Computed values

We ran r2SCAN+rVV10 shifted to the HSE06 gap on Tl3LaSm2Te6 [C2/m, No. 12] (remark: 4f levels left out) and found that its calculated onset energy in excess of the band gap Eg is 1.29 eV, its direct optical absorption onset E_onset at 10 μm⁻¹ is 2.91 eV, its absorption coefficient at 589 nm from direct transitions is 0.016 per μm and its theoretical maximum power conversion efficiency of a 0.5 μm thick solar cell from direct absorption is 5.6 %. When AgIrTe2 [R-3m, No. 166] is calculated with r2SCAN+rVV10 shifted to the HSE06 gap, the calculated onset energy in excess of the band gap Eg is 0.97 eV, the direct optical absorption onset E_onset at 10 μm⁻¹ is 1.80 eV, the absorption coefficient at 589 nm from direct transitions is 24 per μm and the theoretical maximum power conversion efficiency of a 0.5 μm thick solar cell from direct absorption is 8.6 %. When OsHCl6 [P-1, No. 2] is calculated with r2SCAN+rVV10 shifted to the HSE06 gap, the calculated onset energy in excess of the band gap Eg is 0.10 eV, the direct optical absorption onset E_onset at 10 μm⁻¹ is 2.32 eV, the absorption coefficient at 589 nm from direct transitions is 7.7 per μm and the theoretical maximum power conversion efficiency of a 0.5 μm thick solar cell from direct absorption is 23.8 %. When Tl3Y2PuSe6 [C2/m] is calculated with r2SCAN+rVV10 shifted to the HSE06 gap, the calculated onset energy in excess of the band gap Eg is 0.47 eV, the direct optical absorption onset E_onset at 10 μm⁻¹ is 3.51 eV, the absorption coefficient at 589 nm from direct transitions is 0.00 per μm and the theoretical maximum power conversion efficiency of a 0.5 μm thick solar cell from direct absorption is 9.7 %. We ran r2SCAN+rVV10 shifted to the HSE06 gap on Pb2InI5 [I4/mcm, No. 140] and found that its calculated onset energy in excess of the band gap Eg is 0.42 eV, its direct optical absorption onset E_onset at 10 μm⁻¹ is 3.09 eV, its absorption coefficient at 589 nm from direct transitions is 0.00 per μm and its theoretical maximum power conversion efficiency of a 0.5 μm thick solar cell from direct absorption is 5.8 %. We ran r2SCAN+rVV10 shifted to the HSE06 gap on K2PtAs2 [Cmcm, No. 63] and found that its calculated onset energy in excess of the band gap Eg is 0.61 eV, its direct optical absorption onset E_onset at 10 μm⁻¹ is 1.85 eV, its absorption coefficient at 589 nm from direct transitions is 27 per μm and its theoretical maximum power conversion efficiency of a 0.5 μm thick solar cell from direct absorption is 17.7 %. When Y2Bi2O7 [P21, No. 4] is calculated with r2SCAN shifted to the HSE06 gap, the calculated onset energy in excess of the band gap Eg is 0.05 eV, the direct optical absorption onset E_onset at 10 μm⁻¹ is 2.81 eV, the absorption coefficient at 589 nm from direct transitions is 0.00 per μm and the theoretical maximum power conversion efficiency of a 0.5 μm thick solar cell from direct absorption is 12.9 %. When Ag2PdO2 [Immm, No. 71] is calculated with r2SCAN shifted to the HSE06 gap, the calculated onset energy in excess of the band gap Eg is 1.30 eV, the direct optical absorption onset E_onset at 10 μm⁻¹ is 2.70 eV, the absorption coefficient at 589 nm from direct transitions is 0.00 per μm and the theoretical maximum power conversion efficiency of a 0.5 μm thick solar cell from direct absorption is 5.4 %. We ran r2SCAN+rVV10 shifted to the HSE06 gap on Hg2ReBr8 [C2/m, No. 12] and found that its calculated onset energy in excess of the band gap Eg is 0.08 eV, its direct optical absorption onset E_onset at 10 μm⁻¹ is 2.57 eV, its absorption coefficient at 589 nm from direct transitions is 0.00 per μm and its theoretical maximum power conversion efficiency of a 0.5 μm thick solar cell from direct absorption is 16.1 %. We ran r2SCAN shifted to the HSE06 gap on Ag2ZrS3 [C2/m] and found that its calculated onset energy in excess of the band gap Eg is 0.17 eV, its direct optical absorption onset E_onset at 10 μm⁻¹ is 2.77 eV, its absorption coefficient at 589 nm from direct transitions is 3.7 per μm and its theoretical maximum power conversion efficiency of a 0.5 μm thick solar cell from direct absorption is 24.4 %. We ran r2SCAN shifted to the HSE06 gap on CuAuGa2Se4 [I-4] and found that its calculated onset energy in excess of the band gap Eg is 0.06 eV, its direct optical absorption onset E_onset at 10 μm⁻¹ is 2.20 eV, its absorption coefficient at 589 nm from direct transitions is 8.9 per μm and its theoretical maximum power conversion efficiency of a 0.5 μm thick solar cell from direct absorption is 26.7 %. We ran r2SCAN+rVV10 shifted to the HSE06 gap on Na3Y2PuSe6 [C2/m, No. 12] and found that its calculated onset energy in excess of the band gap Eg is 0.38 eV, its direct optical absorption onset E_onset at 10 μm⁻¹ is 3.80 eV, its absorption coefficient at 589 nm from direct transitions is 0.00 per μm and its theoretical maximum power conversion efficiency of a 0.5 μm thick solar cell from direct absorption is 4.3 %. We ran r2SCAN shifted to the HSE06 gap with spin–orbit coupling on SrAgBiTe3 [P21/m, No. 11] and found that its calculated onset energy in excess of the band gap Eg is 0.35 eV, its direct optical absorption onset E_onset at 10 μm⁻¹ is 1.42 eV, its absorption coefficient at 589 nm from direct transitions is 32 per μm and its theoretical maximum power conversion efficiency of a 0.5 μm thick solar cell from direct absorption is 15.6 %. We ran r2SCAN+rVV10 shifted to the HSE06 gap on C14H14N2O3 [P-1, No. 2] and found that its calculated onset energy in excess of the band gap Eg is 0.05 eV, its direct optical absorption onset E_onset at 10 μm⁻¹ is 3.30 eV, its absorption coefficient at 589 nm from direct transitions is 0.00 per μm and its theoretical maximum power conversion efficiency of a 0.5 μm thick solar cell from direct absorption is 2.5 %. When TlCuRhCl6 [C2, No. 5] is calculated with r2SCAN+rVV10 shifted to the HSE06 gap, the calculated onset energy in excess of the band gap Eg is 0.03 eV, the direct optical absorption onset E_onset at 10 μm⁻¹ is 2.12 eV, the absorption coefficient at 589 nm from direct transitions is 9.0 per μm and the theoretical maximum power conversion efficiency of a 0.5 μm thick solar cell from direct absorption is 22.4 %. When Na2PaTaN4 [P2/m, No. 10] is calculated with r2SCAN shifted to the HSE06 gap, the calculated onset energy in excess of the band gap Eg is 0.91 eV, the direct optical absorption onset E_onset at 10 μm⁻¹ is 3.19 eV, the absorption coefficient at 589 nm from direct transitions is 0.00 per μm and the theoretical maximum power conversion efficiency of a 0.5 μm thick solar cell from direct absorption is 5.3 %. We ran r2SCAN+rVV10 shifted to the HSE06 gap on Sr4Te3S [P2/c, No. 13] and found that its calculated onset energy in excess of the band gap Eg is 0.71 eV, its direct optical absorption onset E_onset at 10 μm⁻¹ is 3.34 eV, its absorption coefficient at 589 nm from direct transitions is 0.00 per μm and its theoretical maximum power conversion efficiency of a 0.5 μm thick solar cell from direct absorption is 2.5 %. We ran r2SCAN shifted to the HSE06 gap on Cu2Zn3(AsO4)4 [P1, No. 1] and found that its calculated onset energy in excess of the band gap Eg is 0.04 eV, its direct optical absorption onset E_onset at 10 μm⁻¹ is 2.32 eV, its absorption coefficient at 589 nm from direct transitions is 0.00 per μm and its theoretical maximum power conversion efficiency of a 0.5 μm thick solar cell from direct absorption is 19.5 %. We ran r2SCAN+rVV10 shifted to the HSE06 gap on Ba2CdPuS5 [Cmc21, No. 36] and found that its calculated onset energy in excess of the band gap Eg is 0.13 eV, its direct optical absorption onset E_onset at 10 μm⁻¹ is 2.67 eV, its absorption coefficient at 589 nm from direct transitions is 9.0 per μm and its theoretical maximum power conversion efficiency of a 0.5 μm thick solar cell from direct absorption is 27.0 %. When Hf2TeS6 [C2/m, No. 12] is calculated with r2SCAN+rVV10 shifted to the HSE06 gap, the calculated onset energy in excess of the band gap Eg is 0.48 eV, the direct optical absorption onset E_onset at 10 μm⁻¹ is 2.44 eV, the absorption coefficient at 589 nm from direct transitions is 0.46 per μm and the theoretical maximum power conversion efficiency of a 0.5 μm thick solar cell from direct absorption is 14.9 %. When Y2H2TeSe [P-3m1, No. 164] is calculated with r2SCAN shifted to the HSE06 gap, the calculated onset energy in excess of the band gap Eg is 0.06 eV, the direct optical absorption onset E_onset at 10 μm⁻¹ is 2.93 eV, the absorption coefficient at 589 nm from direct transitions is 0.00 per μm and the theoretical maximum power conversion efficiency of a 0.5 μm thick solar cell from direct absorption is 12.8 %. When FePaV2O8 [Cm, No. 8] is calculated with r2SCAN+U shifted to the HSE06 gap, the calculated onset energy in excess of the band gap Eg is 0.11 eV, the direct optical absorption onset E_onset at 10 μm⁻¹ is 2.42 eV, the absorption coefficient at 589 nm from direct transitions is 1.3 per μm and the theoretical maximum power conversion efficiency of a 0.5 μm thick solar cell from direct absorption is 15.6 %. When CaDyCuSe3 [Cmcm] is calculated with r2SCAN shifted to the HSE06 gap (remark: 4f levels left out), the calculated onset energy in excess of the band gap Eg is 0.69 eV, the direct optical absorption onset E_onset at 10 μm⁻¹ is 3.49 eV, the absorption coefficient at 589 nm from direct transitions is 0.085 per μm and the theoretical maximum power conversion efficiency of a 0.5 μm thick solar cell from direct absorption is 11.0 %. We ran r2SCAN+rVV10 shifted to the HSE06 gap on Rb3Sc3TiS8 [R-3m] and found that its calculated onset energy in excess of the band gap Eg is 0.10 eV, its direct optical absorption onset E_onset at 10 μm⁻¹ is 2.74 eV, its absorption coefficient at 589 nm from direct transitions is 2.4 per μm and its theoretical maximum power conversion efficiency of a 0.5 μm thick solar cell from direct absorption is 20.5 %.